Calculated properties

## ZnRh2Sc3 (#123)
r2SCAN results
shear modulus: 55.5 GPa
Young's modulus: 144 GPa
Poisson ratio: 0.30
density: 6.53 g/cm³
hydrostatic bulk modulus: 118 GPa
universal anisotropy index: 0.07

## Bi2In5Te (#8)
r2SCAN+rVV10 results
volume: 29.0 Å³/atom

## MgRh2P2 (I4/mmm)
r2SCAN results
permittivity at 633 nm (ε1): 4.8
permittivity at 633 nm (ε2): 16

## Rh9MoV2 (#160)
r2SCAN results
shear modulus: 149 GPa
Young's modulus: 380 GPa
Poisson ratio: 0.28
density: 11.4 g/cm³
hydrostatic bulk modulus: 284 GPa
universal anisotropy index: 0.17